DFT results

r2SCAN+rVV10 gives perovskite SrTiO3 ((110) film clamped to the lattice of LaNiO3, space group Imm2) (remark: not checked against measurements) an ECoN(Ti) of 6, a largest titanium shift from the ideal position of 0.02 angstrom and a largest oxygen shift from the ideal position of 0.22 angstrom.
r2SCAN+rVV10 predicts that polar orthorhombic (Pca21) Hf0.5Zr0.5O2 with Ti on 6.25% of the cation sites ((111) film at -1% biaxial strain, one quasi-random Hf15Zr15Ti2O64 cell) has an ECN of Ti of 6.1, an average bond length of Ti of 2.021 angstrom, an ECN of Hf of 6.8, an average bond length of Hf of 2.124 angstrom, an ECN of Zr of 6.8 and an average bond length of Zr of 2.136 angstrom.
r2SCAN+rVV10 gives TiO₂ in the rutile structure with Al on 1 of the Ti sites and F on 1 of the O sites in 8 formula units (lowest-energy arrangement considered, (101) film with in-plane lattice parameters fixed to those of SnO₂, SG P1) (remark: not checked against measurements; for one orientation of the dopants) an ECoN(Ti) of 5.2, a largest titanium shift from the ideal position of 0.31 angstrom, a largest oxygen shift from the ideal position of 0.08 angstrom and a largest fluorine shift from the ideal position of 0.15 angstrom.
r2SCAN+rVV10 predicts that non-polar orthorhombic HfO₂ (space group Pbcn) doped with 37.5 cat.% Ti (fully relaxed Hf₂₀Ti₁₂O₆₄ supercell, one special quasi-random structure) has an ECN of Ti of 5.5, an average bond length of Ti of 1.958 angstrom, an ECN of Hf of 5.8, an average bond length of Hf of 2.068 angstrom, an ECN of O of 2.8 and an average bond length of O of 2.021 angstrom.
r2SCAN+rVV10 gives Ti:Hf₀.₅Zr₀.₅O₂ in the antipolar Pbca phase, 9.38 cation% Ti (fully relaxed Zr₁₅Hf₁₄Ti₃O₆₄ supercell, one special quasi-random structure) an ECN of Ti of 6.4, an average bond length of Ti of 2.043 angstrom, an ECN of Hf of 6.9, an average bond length of Hf of 2.132 angstrom, an ECN of Zr of 6.8 and an average bond length of Zr of 2.144 angstrom.
r2SCAN+rVV10 predicts that rutile TiO2 with 2 Ga for Ti and 1 O vacancy in 8 formula units (lowest arrangement found, (101) film clamped to the lattice of RuO2, space group P1) (remark: not checked against measurements; for one orientation of the dopants) has an ECoN(Ti) of 5.7, a largest titanium shift from the ideal position of 0.29 angstrom and a largest oxygen shift from the ideal position of 0.25 angstrom.
r2SCAN+rVV10 gives the perovskite modification of SrTiO₃ ((110) thin film, -0.5% in-plane biaxial strain, Cm symmetry) (remark: not checked against measurements; its symmetry isn't settled) an ECoN(Ti) of 6, a largest titanium shift from the ideal position of 0.03 angstrom and a largest oxygen shift from the ideal position of 0.15 angstrom.
r2SCAN+rVV10 gives Hf₀.₅Zr₀.₅O₂:Ti (Pca2₁, Ti on 18.8% of cation sites) (fully relaxed Hf₁₃Zr₁₃Ti₆O₆₄ supercell, one special quasi-random structure) an ECN of Ti of 5.7, an average bond length of Ti of 1.999 angstrom, an ECN of Hf of 6.7, an average bond length of Hf of 2.122 angstrom, an ECN of Zr of 6.7 and an average bond length of Zr of 2.136 angstrom.
r2SCAN+rVV10 gives a periodic (100) heterostructure of rutile-structured TiO₂ and HfO₂ (1 and 1 cation planes in turn, stress-free, space group Cmm2) (remark: not checked against measurements) an ECoN(Ti) of 5.1, a largest titanium shift from the ideal position of 0.21 angstrom and a largest oxygen shift from the ideal position of 0.07 angstrom.
r2SCAN+rVV10 predicts that Ti:ZrO₂ in the antipolar Pbca phase, 6.25 cation% Ti (epitaxial constraint: polar phase (111), biaxial strain 0%, orientation of lowest energy for this phase, 1 SQS, Zr₃₀Ti₂O₆₄) has an ECN of Ti of 6.4, an average bond length of Ti of 2.046 angstrom, an ECN of Zr of 6.8, an average bond length of Zr of 2.150 angstrom, an ECN of O of 3.4 and an average bond length of O of 2.139 angstrom.
r2SCAN+rVV10 gives rutile TiO2 with 2 Er for Ti and 1 O vacancy in 12 formula units (lowest arrangement found, stress-free, space group Pm) (remark: not checked against measurements; the rutile cell can't hold a distortion that may lower it; its symmetry isn't settled) an ECoN(Ti) of 5.1, a largest titanium shift from the ideal position of 0.42 angstrom and a largest oxygen shift from the ideal position of 0.30 angstrom.
r2SCAN+rVV10 gives (Y, Nb) co-doped SrTiO₃ perovskite (1 Y and 1 Nb on Ti sites per 8 f.u.) (stress-free P1 structure, lowest-energy arrangement identified) (remark: not checked against measurements) an ECoN(Ti) of 5.4, a largest titanium shift from the ideal position of 0.19 angstrom, an average Nb bond length of 1.962 angstrom, a shortest bond distance involving niobium of 1.907 angstrom, an ECoN(Nb) of 5.5 and a largest niobium shift from the ideal position of 0.13 angstrom.